Simulation summary

[GGA-PBEsol] tetragonal WZr4Ge3 in I4/mcm: volume = 18.0 Å³ per atom
[r2SCAN+D3(BJ)] rhombohedral SrS2O6 (strontium dithionate) in R3: volume = 18.6 Å³ per atom